PBEsol on rescaled r2SCAN geometries gives (111) cleavage through a layer of substitutional Cd on Cu sites in cubic copper (Cu) (space group #225) (4.52 Cd per nm² or 1 per 4 primitive cells of the plane, neutral cell, cut between atomic planes 2.06 Å apart) (remark: the same calculation in r2SCAN missed its lab check) a change in the relaxed work of separation per Cd atom (its segregation energy from the crystal to the new surface, negative if it embrittles) of -1.02 eV and a relative change in the relaxed work of separation (from the pure crystal's) of -22.6 %.
r2SCAN on rescaled PBEsol geometries predicts that (0001) cleavage through a layer of substitutional Cd on Co sites in hexagonal cobalt (Co) (space group #194) (4.78 Cd per nm² or 1 per 4 primitive cells of the plane, neutral cell, cut between atomic planes 1.98 Å apart) (remark: the same calculation in PBEsol missed its lab check) has a change in the relaxed work of separation per Cd atom (its segregation energy from the crystal to the new surface, negative if it embrittles) of -2.11 eV and a relative change in the relaxed work of separation (from the pure crystal's) of -36.5 %.